## α-cristobalite SiO2(101) with 4.9 single silanols per nm², band of the O-H stretch of weakly hydrogen-bonded OH bonded to Si (the higher in wavenumber of 2 such; one mode per cell) at the reacting site before the step O-HfI3* + H → O-HfI2* + HI (earlier: HfI4 binds at O-H and loses I as HI), 1.6 nm² cell
r2SCAN+rVV10 results
remark: such values missed their lab check in r2SCAN+rVV10
harm. freq.: 3713 1/cm
harmonic vibrational frequency upon H-to-D isotopic substitution: 2704 1/cm

## Ge(100)-(2×1), with one OH and one H on each dimer, and every OH on the same side of the row, band of the Ge-O stretch of OH bonded to Ge (4 modes per cell) at the reacting site before the step O-H* + SiMe3(NMe2) → O-SiMe3* + HNMe2, 1.3 nm² cell
rev-vdW-DF2 results
ω_harm (intensity-weighted mean): 619 1/cm

## bare Ru(0001), loss peak (mostly the antisymmetric deformation of CH3 bonded to N) in the infrared difference spectrum (after less before, reacting groups only, field normal to the surface, 20 cm-1 line width) of the step NMe2* → NMe* + CH3* (earlier: NMe2 is adsorbed alone), 1.0 nm² cell
r2SCAN+rVV10 results
remark: such values missed their lab check in r2SCAN+rVV10; the product may have lower forms
harm. freq.: 1491 1/cm

## cubic zinc sulfide, N atom occupying a S lattice site, charge -1, Td symmetry, local vibrational mode: the 2nd highest of 2, mostly of atoms other than the defect's N, in a phonon gap
PBEsol at r2SCAN's lattice results
remark: its lab check passed, but had no case like this
harmonic mode frequency ω (64-site supercell, Brillouin zone sampled at one point): 234 1/cm